Computed values

TaSiP (P4/nmm, No. 129); rev-vdW-DF2 (remark: without LO-TO splitting); highest phonon wavenumber at q = 0 (without LO–TO splitting): 445 1/cm
Ti<sub>8</sub>MgCd<sub>3</sub> (C2/m, No. 12); r2SCAN meta-GGA (remark: doubtful: the average over energy may be far from the value at the Fermi level itself, and can even change the other way); average DOS within approximately ±0.4 eV of the Fermi level: 0.656 states/eV per atom
Sr<sub>4</sub>BaZn (P4/mmm, No. 123); MACE-MPA-0 (machine-learned potential); volume: 46.7 Å^3/atom
RhSn2 (I4/mcm), +1% biaxial strain in the (110) plane; MACE-MPA-0 (machine-learned potential); wavenumber of the lowest-lying optical phonon at the Brillouin zone centre (negative if imaginary): 81.71 1/cm
SnGeSi<sub>6</sub> (Pmm2, No. 25), external pressure of 4 GPa; HSE06 hybrid DFT; wavenumber of the lowest-lying optical phonon at the Brillouin zone centre (negative if imaginary): 74.01 1/cm
CuAgCdSnS<sub>4</sub> (I-4, No. 82); M05-2X; calculated minimum direct energy gap: 3.626 eV
TaPd<sub>3</sub> (Fmmm, No. 69); r2SCAN meta-GGA; lattice parameter a: 5.506 Å; lattice parameter b: 5.511 Å; lattice constant c: 8.005 Å; calculated density: 13.68 g/cc; nearest-neighbor distance averaged over all atoms: 2.753 Å; Ta–neighbour distance averaged over the 12 closest atoms: 2.780 Å
V<sub>3</sub>Mo (Fm-3m, No. 225); DFT (PBEsol); average DOS within approximately ±0.2 eV of the Fermi level: 1.402 states/eV per atom; average electron speed at the Fermi level: 4.258 10⁵ m/s
InAl<sub>5</sub>AsSb<sub>5</sub> (P3m1, No. 156); r2SCAN meta-GGA; calculated bandgap: 0.86 eV
KTl3F4 (Pm); r2SCAN meta-GGA; average high-frequency dielectric constant: 3.561; polarization-averaged long-wavelength refractive index: 1.887
scandium orthoaluminate (R3c, No. 161); HSE06 hybrid DFT; calculated bandgap: 6.61 eV
Zr<sub>2</sub>NbSb (Ama2, No. 40); DFT-LDA; average DOS within approximately ±0.2 eV of the Fermi level: 1.361 states/eV per atom